Computed values

| Crystal | Space group | Case | Method | Bulk modulus [GPa] |
|---|---|---|---|---|
| orthorhombic CoAl7 | Cmmm, No. 65 | - | EAM (force field) | 86 |
| In2GaP2As | P3m1 | on the lattice of In2GaP2Sb | PET-MAD-S 1.6 (machine-learned potential) | 48 |
| tetragonal ordered K0.5Na0.5TaO3 | P4/mmm, No. 123 | - | SevenNet-l3i5+D3(BJ) (machine-learned potential) | 194 |
| full-Heusler LiIrGa2 | - | - | r²SCAN | 142 |
| hexagonal LiZn2 | P6/mmm, No. 191 | - | revPBE | 50 |
| cubic LiPd2Mg | Fm-3m, No. 225 | - | r²SCAN | 92 |
| trigonal SnC5Si2 | P3m1, No. 156 | - | PET-OMat-S (machine-learned potential) | 165 |
| SrSnO3 | Pm-3m | on the lattice of BaSnO3 | PET-OMAD-S (machine-learned potential) | 120 |